* PdNi₆In₅ (Imm2), (001) in-plane biaxial strain of +2%: SevenNet-l3i5 (machine-learned potential) E_strain 6.204 meV per atom, mean in-plane normal stress in the tension-positive convention 2.875 GPa
* Pt₂Ni₂Ga₃Al₃ (Pm), (001) in-plane biaxial strain of +3%: SevenNet-l3i5 (machine-learned potential) E_strain 14.55 meV per atom, mean in-plane normal stress in the tension-positive convention 4.959 GPa
* TaNb₅N₆ (C2/m), (001) in-plane biaxial strain of +1%: DFT-PBEsol (remark: doubtful) E_strain 4.181 meV per atom
* FeNiO₂ (P4/mmm), (001)-plane biaxial strain: -2.25%, cell clamped out of plane: MACE-MPA-0 (machine-learned potential) E_strain 14.96 meV per atom, mean in-plane normal stress in the tension-positive convention -10.96 GPa
* BiInSe₃, freestanding sheet, under an in-plane biaxial strain of +0.8%: CHGNet 0.3.0 (machine-learned potential) E_strain 0.306 meV per atom, avg. in-plane σ_2D (tension > 0) 0.209 N/m
* Ba₂Cu₂PSb (P6̄m2), (0001) in-plane biaxial strain of +2%: PET-OMAD-S (machine-learned potential) E_strain 6.286 meV per atom, mean in-plane normal stress in the tension-positive convention 2.052 GPa
* Ta₂TiC₃ (C2/m), under uniaxial strain of -1.5% in the [100] direction: CHGNet 0.3.0 (machine-learned potential) E_strain 1.869 meV per atom, tension-positive uniaxial stress -3.602 GPa
* Ge₃Si₅ (P3m1), (0001) in-plane biaxial strain of -1%: PBE+rVV10L E_strain 2.814 meV per atom, mean in-plane normal stress in the tension-positive convention -2.085 GPa
* Cs₂AgYCl₆ (Fm3̄m), (001)-plane biaxial strain: +2%, cell clamped out of plane: DFT-PBEsol E_strain 3.959 meV per atom, mean in-plane normal stress in the tension-positive convention 1.112 GPa
* Pt4Pd2GeSi2 (Immm), +3% uniaxial strain along [010]: PET-OMat-S (machine-learned potential) E_strain 4.481 meV per atom, tension-positive uniaxial stress 3.026 GPa
* Cs₃Cl₂Br (Immm), under uniaxial strain of -2.4% in the [100] direction: DFT-PBE E_strain 1.174 meV per atom, tension-positive uniaxial stress -0.287 GPa
* BaSrZr₂O₆ (Imm2), under uniaxial strain of +2.4% in the [001] direction: SevenNet-l3i5 (machine-learned potential) E_strain 5.736 meV per atom, tension-positive uniaxial stress 5.174 GPa
* Ta₂MoCN₂ (Amm2), applied [001]–[100] shear of +1.2%: PET-OMAD-S (machine-learned potential) E_strain 0.889 meV per atom, shearing stress (τ) 2.093 GPa
* quartz-type germania, under uniaxial strain of +0.75% in the [112̄0] direction: MACE-MPA-0 (machine-learned potential) E_strain 0.127 meV per atom, tension-positive uniaxial stress 0.375 GPa
* Co3NiSi4 (R3), +2% biaxial strain in the (11-20) plane: GFN1-xTB (tight binding) E_strain 6.171 meV per atom, mean in-plane normal stress in the tension-positive convention 3.975 GPa
* RbAgCuBr4 (P42/mmc), -2% biaxial strain in the (100) plane: PET-OMat-S (machine-learned potential) E_strain 2.256 meV per atom, mean in-plane normal stress in the tension-positive convention -0.500 GPa
* GaAlSb₂ (Cm), applied [100]–[010] shear of +2.25%: MACE-MPA-0 (machine-learned potential) E_strain 0.917 meV per atom, shearing stress (τ) 0.544 GPa
* Pb₂SnS₂Se (I4mm), under uniaxial strain of +1% in the [100] direction: DFT-PBEsol E_strain 0.474 meV per atom, tension-positive uniaxial stress 0.603 GPa
* tellurium (Te) (Pm3̄m), under uniaxial strain of -3% in the [110] direction: rSCAN (remark: doubtful) E_strain 2.070 meV per atom
* TiSi₂O₆ (C222), (001) in-plane biaxial strain of +2%: DFT-PBE E_strain 4.150 meV per atom, mean in-plane normal stress in the tension-positive convention 2.206 GPa
* CdZnSeS (Pmm2), (001)-plane biaxial strain: -3%, cell clamped out of plane: MACE-MPA-0 (machine-learned potential) E_strain 16.73 meV per atom, mean in-plane normal stress in the tension-positive convention -3.885 GPa
* LaScNb₂O₈ (I4̄), under uniaxial strain of +1.5% in the [001] direction: MACE-MPA-0 (machine-learned potential) E_strain 0.924 meV per atom, tension-positive uniaxial stress 1.554 GPa
* molybdenum(VI) oxide (MoO₃), freestanding sheet, under an in-plane biaxial strain of +1%: PET-OMat-S (machine-learned potential) E_strain 1.605 meV per atom, avg. in-plane σ_2D (tension > 0) 1.368 N/m
* GeSiN₂O (Cm), under uniaxial strain of +1% in the [010] direction: MACE-MPA-0 (machine-learned potential) E_strain 0.883 meV per atom, tension-positive uniaxial stress 2.174 GPa
* Pb₄TeSe₃ (Pm3̄m), -3.6% strain along [111], no Poisson relaxation: PET-MAD-S 1.6 (machine-learned potential) E_strain 7.745 meV per atom, tension-positive uniaxial stress -2.243 GPa
* NbMoN₂ (P3̄m1), (112̄0)-plane biaxial strain: +3%, cell clamped out of plane: PET-OMAD-S (machine-learned potential) E_strain 44.42 meV per atom, mean in-plane normal stress in the tension-positive convention 21.83 GPa
* Ga₂AlAs₃ (P3m1), (0001) in-plane biaxial strain of +0.8%: DFT-PBEsol E_strain 1.376 meV per atom, mean in-plane normal stress in the tension-positive convention 1.233 GPa
* Pd3Cu (Cmmm), +1.6% biaxial strain in the (001) plane, other dimensions held: PET-OMAD-S (machine-learned potential) E_strain 8.338 meV per atom, mean in-plane normal stress in the tension-positive convention 5.827 GPa
* GaAlP₂ (Pmn2₁), (001) in-plane biaxial strain of +1.5%: GFN1-xTB (tight binding) E_strain 3.062 meV per atom, mean in-plane normal stress in the tension-positive convention 1.485 GPa
* InBSb2 (P-4m2), +3% uniaxial strain along [001], other dimensions held: PET-OMat-S (machine-learned potential) E_strain 5.820 meV per atom, tension-positive uniaxial stress 2.375 GPa
* NbTi₃Si₂Ge₂ (Pmm2), (001) in-plane biaxial strain of +0.8%: PET-MAD-S 1.6 (machine-learned potential) E_strain 1.079 meV per atom, mean in-plane normal stress in the tension-positive convention 1.415 GPa
* PbSnSTe (C2/m), under uniaxial strain of +0.5% in the [010] direction: DFT (LDA) E_strain 0.133 meV per atom, tension-positive uniaxial stress 0.312 GPa